First-principles data

[r²SCAN] trigonal ScAgTe₂ in P-3m1: lowest Γ-point phonon frequency excluding acoustic modes (imaginary reported as negative) = 52.48 cm^-1
[r2SCAN+rVV10] trigonal TiMnTe₄ in P-3m1, under 0.5 GPa pressure: lowest Γ-point phonon frequency excluding acoustic modes (imaginary reported as negative) = 23.99 cm^-1
[r²SCAN] monoclinic PbCd₃S₄ in Cm: lowest Γ-point phonon frequency excluding acoustic modes (imaginary reported as negative) = 32.96 cm^-1
[AM05] rhombohedral CdTiN₂ in R-3m: lowest Γ-point phonon frequency excluding acoustic modes (imaginary reported as negative) = -173.6 cm^-1